* HfSn₂Ge₃Se₁₂ (P1): MACE-MPA-0 (machine-learned potential) (remark: without LO-TO splitting) highest optical phonon frequency at Γ 263 1/cm
* Ti2GaC MAX phase (P63/mmc), +1.2% uniaxial strain along [0001]: DFT (PBEsol) DOS near EF (about ±0.2 eV) 0.335 states/eV per atom, strain energy Es 1.449 meV atom⁻¹, uniaxial stress σ (positive in tension) 3.072 GPa
* Al₅PAs₃Sb (Imm2), on the lattice of Ga5PAs3Sb: MS-PBEl (remark: doubtful) CBM effective mass 0.36 mₑ
* Mo3S5Se (R3), on the lattice of Sn3S5Se: evGW0@r2SCAN calculated energy band gap 1.02 eV
* Zr₅SnN₈ (zirconium tin nitride) (F-43m): DFT (PBEsol) (remark: without LO-TO splitting) highest optical phonon frequency at Γ 756 1/cm
* A15 Nb3Al (Pm-3n), -1.5% uniaxial strain along [001], other dimensions held: r2SCAN+SOC DOS near EF (about ±0.2 eV) 1.379 states/eV per atom, strain energy Es 2.044 meV atom⁻¹, uniaxial stress σ (positive in tension) -3.390 GPa
* In2Sb2S3Te3 (P2/m), +2.4% shear strain between [100] and [010]: r2SCAN+D3(BJ) DOS near EF (about ±0.2 eV) 0.217 states/eV per atom, strain energy Es 1.382 meV atom⁻¹, shear stress σs 0.672 GPa
* Lu6Ga2N (Fm-3m): MACE-MPA-0 (machine-learned potential) B0 60 GPa